First-principles data

| crystal | symmetry | method | result |
|---|---|---|---|
| SrTaN₂ (strontium tantalum nitride) | R3̄m | r2SCAN | mean atomic volume 13 A^3/atom |
| tetragonal Ag₂BaGeS₄(100) with a rhombohedral CdCl₂(0001) overlayer | - | r2SCAN+rVV10 | ideal work of separation (W_sep) 0.188 J/m^2; closest atomic contact across the interface 3.35 Å; interface dipole (ID) -0.267 eV |
| ZnO(112̄0) with a Ru(0001) overlayer | - | r2SCAN+rVV10 | film–substrate separation 2.09 Å |
| cubic NaCl(100)/cubic GaAs(110) heterostructure, coincidence cell 2 | - | r2SCAN+rVV10 with HSE06 band edges | Ev(NaCl) - Ev(GaAs) -3.67 eV; Ec(NaCl) - Ec(GaAs) 1.71 eV |